First-principles data

transition-state theory with Eckart tunneling on PW6B95-D3(BJ)//ωB97X-D3(BJ) gives the gas-phase ligand exchange GeH2Cl2 + BH3 → GeH3Cl + BH2Cl (remark: not checked against measurements) a log10 of the rate constant in cm³ molecule⁻¹ s⁻¹ (100 °C, high-pressure limit) of -16.8, a log10 of the rate constant in cm³ molecule⁻¹ s⁻¹ (200 °C, high-pressure limit) of -16.1, a log10 of the rate constant in cm³ molecule⁻¹ s⁻¹ (300 °C, high-pressure limit) of -15.5 and a log10 of the rate constant in cm³ molecule⁻¹ s⁻¹ (400 °C, high-pressure limit) of -15.1.